First-principles data

[ωB97M-V/SMD//B3LYP-D4] the first intermediate in the aqueous cleavage of the In-O bond of InCl2(H2O)-OIn(OH)2(H2O) (a cluster model of In2O3) by H2O2 (keeping its O-O bond), 3 further explicit waters, etchant at 1 mol/L, a path on which the metal first binds the new group; at this point: with the bond whole and a new group other than water on the metal: bond order (Wiberg) of the In–O linkage to the departing fragment = 0.37, IAO partial charge of the central In = 1.31 e, q_IAO(leaving O) = -0.90 e
[RPBE on rescaled r2SCAN geometries] TaN (tantalum nitride) [Fm-3m, no. 225], isolated 0.47 nm thick (110) slab, 3-layer slab at 300 K, current in the [001] direction (remark: not checked against measurements; functionals differ widely on its moments): conductance per unit width in the ballistic limit (Fermi energy shifted by -0.2 eV) = 5.42 G₀/nm, conductance per unit width in the ballistic limit (Fermi energy shifted by -0.1 eV) = 5.69 G₀/nm, conductance per unit width in the ballistic limit (Fermi energy shifted by +0.1 eV) = 5.89 G₀/nm, conductance per unit width in the ballistic limit (Fermi energy shifted by +0.2 eV) = 5.59 G₀/nm
[DD-PBE0 on HSE06 geometries] monoclinic hafnia, sulfur-lutetium pair (S_O–Lu_Hf), charge 0, spin 1/2, on the O site with 3 Hf at a mean 2.08 Å, about C1 symmetry, nucleus: Lu with 6 O at 2.14 to 2.31 Å and 1 S at 2.89 Å, part of the defect, 2.89 Å from the atom with the most spin (remark: this charge is never the stable one; the isotropic part lacks core polarization): isotropic ¹⁷⁵Lu hyperfine coupling a = 18.3 MHz, anisotropic ¹⁷⁵Lu hyperfine constant b (A∥ = a + 2b) = 8.68 MHz
[r2SCAN with semicore states] amorphous In-Zn-O with In:Zn = 1:1, O atom (bonded to 2 In and 1 Zn at 1.97 to 2.08 Å), pristine structure from quench run 5 (remark: such values missed their lab check; a learned potential made the glass): ¹⁷O NMR quadrupolar coupling parameter C_Q = 2.66 MHz
[CCSD(T)//ωB97X-D3(BJ)] gas-phase dissociative electron attachment e⁻ + MnCp(NH2) → MnCp⁻ + NH2 (remark: not checked against measurements): thermochemical reaction threshold ΔE(0 K) = 2.67 eV
[DFT-HSE06] H interstitial defect in a low-density amorphous InGaZnO4 network (5.53 g cm⁻³), averaged over 4 sites with the hydroxyl O coordinated by 2 In and 1 Zn, EF at the CBM, referenced to ½H2 (remark: a learned potential made the glass; not checked against measurements): E_f (q = +1) = -0.60 eV
[r2SCAN+rVV10] initially bare Rh(100), after adsorbing 7.0 N per nm², reaction 1/2 N2(g) → N(surface), 1.15 nm² cell (remark: this method missed its lab check; its electronic state is in doubt; r2SCAN+rVV10's magnetism here may be an artefact): average reaction energy from zero to this coverage = -0.66 eV, average ΔE of reaction over the coverage range from 3.5 per nm² to the present coverage = -0.61 eV
[transition-state theory on PBEsol with r2SCAN+rVV10's prefactor] single Hf adatom on monolayer WS2 (remark: the same calculation in r2SCAN+rVV10 missed its lab check on barriers; a closer site of lower spin may have been missed; the adatom is metastable, as it's lower once it enters or rearranges the surface; assumes that the spin changes freely along the path; functionals disagree on its spin): hop frequency per pathway in the easiest direction at 25 °C = 28 s⁻¹, hop frequency per pathway in the easiest direction at 100 °C = 4500 s⁻¹, hop frequency per pathway in the easiest direction at 250 °C = 1.5e+06 s⁻¹, hop frequency per pathway in the easiest direction at 400 °C = 3.6e+07 s⁻¹
[ωB97M-V/SMD//B3LYP-D4] the aqueous cleavage of the Ge-O bond of Ge(OH)F2-OSiH3 (a cluster model of SiGe's oxide) by acid hydrolysis with H3O⁺, 3 further explicit waters, etchant at 1 mol/L, associative path (remark: this method missed its lab check; probably too high, as the hydronium must stay beside the bond): third-intermediate (adduct) electronic energy relative to the reactants at infinite separation = -41.1 kJ mol⁻¹, electronic energy of TS4 (Ge–O bond cleavage) relative to the separated reactants = -23.2 kJ mol⁻¹, electronic energy of the exit-channel complex relative to the separated-reactant asymptote = -42.0 kJ mol⁻¹
[DFT-HSE06] interstitial hydrogen in amorphous indium hafnium oxide (In:Hf = 5:1), N = 155 atoms, sample 2 (remark: a learned potential made the glass; not checked against measurements; the RPA puts such levels lower in energy): level depth EC − ε(+1/-1) with each charge at its own most stable site (charge -1 limited to the hydride form) = -0.96 eV, depth of the thermodynamic transition level ε(+1/-1) below the CBM, using the most stable site for each charge = -0.76 eV
[HSE06 on r2SCAN geometries] amorphous Ga-Zn-O with Ga:Zn = 5:1, H atom (of a hydroxyl; nearest O at 0.973 and 2.28 Å; its O has Ga at 1.89 Å (which has 4 O), Ga at 1.89 Å (4 O)) at interstitial H (charge +1; as a hydroxyl; nearest metals Ga at 2.4 Å, Ga at 2.4 Å, Ga at 2.8 Å, Ga at 3.0 Å and Ga at 3.1 Å) (remark: such values missed their lab check, which had only other elements; a learned potential made the glass): electric quadrupole coupling constant C_Q of the ²H nucleus = 0.276 MHz, η (EFG) = 0.09
[DD-PBE0 on HSE06 geometries] α-Al2O3 [R-3c], C on Al's site next to Y on Al's site, charge 0, spin 1/2, about C1 symmetry, nucleus: Al with 6 O at 1.78 to 2.18 Å, 3.16 Å from the atom with the most spin, mean of 2 alike (remark: the isotropic part lacks core polarization): ²⁷Al isotropic hyperfine coupling constant = 13.5 MHz, axial part b of the aluminum-27 hyperfine interaction (A∥ = A_iso + 2b) = 1.34 MHz
[DFT (LDA)] Zn-Ge co-doped h-BN-like AlN (4.17% Zn, 4.17% Ge of cation sites), constrained to be planar, zero stress, one Al44Zn2Ge2N48 special quasirandom structure (SQS) (remark: not checked against measurements): energy relative to the wurtzite phase = 217.9 meV per formula unit
[DFT-PBEsol] Ir(111) (clean), band of the symmetric Ir-Si stretch of SiH bonded to three Ir (one mode per cell) at the reacting site after the step SiH3* → SiH2* + H* (earlier: SiH4 dissociates at its bond to H), slab model with a cell area of 1.0 nm² (remark: one H had left the Si atom beforehand, which the equation doesn't show; the product may have lower forms): average bond length for the stretching mode = 2.320 angstrom
[r2SCAN+rVV10] Si(100)-(2×1) with one OH and one H coadsorbed on each dimer in a non-alternating arrangement along the row, N atom (in a molecule with no bond to the surface; bonded to 2 C and Hf; one of 3 alike) of intact adsorbed HfCp(NMe2)3, adsorption density 0.85 nm⁻² (remark: the surface is metastable, as it has a lower form): bond distance R(N–C) = 1.45 angstrom, bond distance R(N–Hf) = 2.03 angstrom, height above the topmost non-hydrogen atom of the adsorbate-free surface = 4.6 angstrom
[LAK on r2SCAN geometries] amorphous In-Ga-O with In:Ga = 1:1, 108 O atoms, pristine structure from quench run 8 (remark: such values missed their lab check; a learned potential made the glass): overall mean magnitude of the ¹⁷O NMR quadrupolar coupling C_Q = 3.84 MHz, mean absolute ¹⁷O quadrupolar coupling constant C_Q over the 70 sites coordinated by 3 metal atoms = 4.48 MHz, mean absolute ¹⁷O quadrupolar coupling constant C_Q over the 37 sites coordinated by 4 metal atoms = 2.59 MHz
[r2SCAN+rVV10] amorphous Si2N2O with 1.7 NH2, 3.4 OH and 3.4 NH per nm², etch step (*NH)(*O)SiF2 + HF(g) + HF(g) → (*NH)SiF3 + *OH + HF(g) (HF breaking the Si-O back bond, with a second HF as the proton's relay; once the site has reacted with 1 HF), at the Si that starts bonded to F at 1.58, F at 1.60, O at 1.62 and N at 1.68 Å, whose 1.62 Å bond breaks, 1.18 nm² cell (remark: its edge-sharing tetrahedra may be unusually reactive; one patch of a glass that a learned potential made; one site of one small amorphous model; the surface is metastable, as it has a lower form): highest occupied energy level of the slab relative to vacuum after the reaction step and removal of any gaseous product = -6.22 eV, E_LUMO − E_vac of the slab (after the step, any gaseous product desorbed) = -1.75 eV, outward surface dipole change per cell from before to after the step, with any gas-phase product removed = -0.46 e Å
[rev-vdW-DF2] reaction Si3H8* → SiH3SiH2* + SiH3* on Ru/Si-terminated CsCl-type RuSi(110) precovered with 7.2 Cl per nm², periodic surface cell of 0.97 square nanometres (remark: this method missed its lab check on clean surfaces' barriers; the surface itself rearranges; the layer rearranges into a higher form than its reference, and a lower one may exist; any barrier to entering the layer is left out; only an estimate, as no saddle converged): apparent activation barrier, referenced to the gas-phase reactant = -1.50 eV
[r2SCAN-D4/SMD//B3LYP-D4 with no outer waters] aqueous equilibrium [Au(H2O)2]⁺ + C10H12N2O8⁴⁻ ⇌ [Au(C10H13N2O8)(OH)]³⁻ + H2O, ligand, in any protonation state: ethylenediaminetetraacetate (remark: the same calculation in ωB97M-V/SMD missed its lab check; the method's mean absolute error on like measurements is 10.1 log units): log K for binding at 25 °C = 25.0
[optB86b-vdW] a bilayer of BiTeCl (Cl-Bi-Te from the bottom) on BiTeCl (Te-Bi-Cl from the bottom) in AbC BcA stacking, sites lettered from the bottom, anions in capitals (remark: not checked against measurements): absolute VBM position (referenced to the vacuum above) = -5.945 eV, CB edge position vs. top vacuum level = -4.176 eV
[ωB97M-V/C-PCM//B3LYP-D4] aqueous cleavage of the Si-O bond of Si(CH3)(OH)2-OSiH3 (a cluster model of a low-k organosilicate) by water (helped by F⁻), associative attack at 1 molar etchant, with 3 more water molecules included explicitly (remark: this method missed its lab check): Gibbs free energy barrier at 25 °C (largest rise from the reactants or any preceding minimum) = 83.5 kJ mol⁻¹, log10(k_Eyring/s⁻¹) per bond at 25 °C with 1 mol/L etchant = -1.8
[rev-vdW-DF2] the reaction Ru(dmpd)2* + O* → Ru(CH3C(CH2)CC(CH2)CH3)(dmpd)* + OH* on Ru(10-11), dmpd: 2,4-dimethylpentadienyl: C–H distance in the transition state, breaking bond = 1.56 angstrom, dTS(H-O), forming bond = 1.19 angstrom, modulus of the imaginary harmonic frequency of the transition structure on a rigid slab = 1171 cm-1, net Bader charge of the adsorbate at the transition state = -0.95 e, zero-point energy contribution to the forward activation barrier = -0.17 eV
[ωB97X-D3(BJ)] transition state of the gas-phase protolysis SiH(N(CH3)2)3 + PH3 → CH3N(CH3)Si(N(CH3)2)(PH2)N(CH3)CH3 + H2, singlet pathway: imaginary frequency magnitude = 1257 cm-1, Si···H separation in the additional bonding contact between the reactants = 1.69 angstrom, Mayer bond order of the extra silicon–hydrogen bond connecting the two reactant fragments = 0.25, H···P separation in the additional bonding contact between the reactants = 2.83 angstrom, Mayer bond order of the extra hydrogen–phosphorus bond connecting the two reactant fragments = 0.13, Hirshfeld charge of the first reactant fragment = 0.12 e
[DD-RSH-CAM] ordered Mg0.5Zn0.5Se [P-4m2, no. 115], gold replacing zinc (Au_Zn), atomically ordered alloy (remark: spin-orbit coupling matters here, and is left out; less sure for a partly filled d or f shell; this method missed its lab check): transition level ε(0/+) measured from the VBM = 0.62 eV, donor ionization energy (0/+) = 3.13 eV, acceptor ionization energy (−/0) = 1.33 eV, transition level ε(−/0) measured down from the CBM = 2.42 eV
[RPBE//rev-vdW-DF2] reaction iPr-amd* → CH3CH(CH3)NCCH3* + CH3CH(CH3)N* on Al/Cu-terminated η2-CuAl(001) (axes b < c < a), iPr-amd: N,N'-diisopropylacetamidinate (remark: not checked against measurements): reaction energy at infinite separation of the adsorbed species = 0.15 eV
[DFT-r2SCAN] β-gallium(III) oxide [C2/m, no. 12], titanium-beryllium pair (Ti_Ga–Be_Ga), most stable geometry for each charge state (remark: the supercell may bias an open shell's anisotropy; not checked against measurements): ∂E^f/∂ε_biax, (001) plane, tensile ε > 0, q = +1, EF = VBM = 110 meV/%, dE^f/dε under [100] uniaxial tension, charge state +1, EF = EV = 29 meV/%
[DFT-r2SCAN] Pd (palladium) [Fm-3m, no. 225], fully relaxed (111)[-1-12] shear deformation (remark: a lower, probably false magnetic state was set aside; past the first instability in r2SCAN): E_strain at shear strain γ = 10.5% = 16.8 meV atom⁻¹, E_strain at shear strain γ = 14% = 30.3 meV atom⁻¹, E_strain at shear strain γ = 17.5% = 47.3 meV atom⁻¹, E_strain at shear strain γ = 21% = 66.8 meV atom⁻¹, E_strain at shear strain γ = 21.9% = 71.9 meV atom⁻¹, E_strain at shear strain γ = 22.8% = 77.0 meV atom⁻¹
[DFT-PBEsol] B diffusion along the coincidence interface of Rh(111) with TiN(001), matched at 16:11 surface cells, rotated by 4.3°, TiN strained by 2.4% and -0.8% (remark: the same calculation in r2SCAN missed its lab check; an idealized interface): energy penalty for substitutional occupancy by B relative to its most stable state there = 1.38 eV, energy difference between interstitial B and the most stable state of B there = 0.00 eV
[PBEsol ΔSCF on r2SCAN+rVV10 geometries] Ta(110) (clean surface), C atom (in C4F2; bonded to F and 2 C, and to Ta of the surface) of reacted hexafluorobutadiene (split into 4 × F (on Ta) and C4F2 (on Ta)), adsorption density 0.81 nm⁻² (remark: its lab check passed, but had no case like this; other products may be lower): C 1s core-level binding energy (CLBE, Fermi-level reference, aligned to one measured peak) = 286.09 eV
[harmonic transition-state theory on r2SCAN+rVV10//rev-vdW-DF2] the reaction Al(CH3)2(Cp)* → Al(CH3)2* + (Cp)* on Al-terminated NiAl(100) (remark: the same calculation in rev-vdW-DF2 missed its lab check on barriers; no saddle was found on the path): log10 of the reverse rate constant in s⁻¹ at 300 °C, per site at unit coverages = 5.8, log10 of the reactive sticking coefficient at 300 °C = 0.0
[transition-state theory with Eckart tunneling on ωB97M-V//ωB97X-D3(BJ)] gas-phase ligand exchange InF3 + Si(CH3)3(N(CH3)2) → In(N(CH3)2)F2 + SiF(CH3)3 (remark: not checked against measurements; overstated, as the saddle lies below the reactants): log₁₀[k∞(100 °C)/(cm³ molec⁻¹ s⁻¹)] = -9.6, log₁₀[k∞(200 °C)/(cm³ molec⁻¹ s⁻¹)] = -9.9, log₁₀[k∞(300 °C)/(cm³ molec⁻¹ s⁻¹)] = -10.8, log₁₀[k∞(400 °C)/(cm³ molec⁻¹ s⁻¹)] = -11.5
[transition-state theory on r2SCAN+rVV10] single Sb adatom on monolayer WSe2 (remark: this method missed its lab check on barriers; only a scale, as the barrier is under 3 kT): hop frequency per pathway in the easiest direction at 25 °C = 2.7e+11 s⁻¹, hop frequency per pathway in the easiest direction at 100 °C = 2.9e+11 s⁻¹, hop frequency per pathway in the easiest direction at 250 °C = 3.2e+11 s⁻¹, hop frequency per pathway in the easiest direction at 400 °C = 3.4e+11 s⁻¹